Within r2SCAN+rVV10, the reaction Hf-O + CH3OH → Hf-OCH3 + H-O of one molecule with one Hf-O bond in HfSiO$_{4}$ glass (in the product, at one 1.87 Å Hf–O bond picked for a low product, with the attacked Hf bonded to 6 O, and the leaving O to 2 Hf at 149° to the bond) (remark: a learned potential made the glass; other bonds change too; the attacked bond doesn't fully break) is found to have a net Bader charge of the hafnium atom under attack of 2.67 e, a Bader effective charge of the departing O atom of -1.31 e, a Bader effective charge of the O atom originating from the molecule of -1.21 e and a Bader charge on the transferred H atom of 0.64 e.
Within r2SCAN+rVV10, the reaction Hf-O + H2 → Hf-H + H-O of one molecule with one Hf-O bond in HfAl$_{2}$O$_{5}$ glass (molecule placed beside a representative 2 Å Hf–O bond prior to reaction, attacked Hf with 7 O neighbours, leaving O with 1 Al and 2 Hf at 103°, 121° to the bond) (remark: a learned potential made the glass) is found to have a net Bader charge of the hafnium atom under attack of 2.61 e, a Bader effective charge of the departing O atom of -1.42 e, a QTAIM charge of the molecule's attacking H atom of -0.02 e and a Bader charge on the transferred H atom of -0.02 e.
Within r2SCAN+rVV10, the reaction Hf-O + H2S → Hf-SH + H-O of one molecule with one Hf-O bond in amorphous HfO2 (at one 2.12 Å bond picked for a low transition state, with the attacked Hf bonded to 7 O, and the leaving O to 3 Hf at angles of 103° and 141° to the bond, in the product) (remark: a learned potential made the glass; other bonds change too; the attacked bond doesn't fully break) is found to have a net Bader charge of the hafnium atom under attack of 2.56 e, a Bader effective charge of the departing O atom of -1.37 e, a Bader effective charge of the S atom originating from the molecule of -0.64 e and a Bader charge on the transferred H atom of 0.63 e.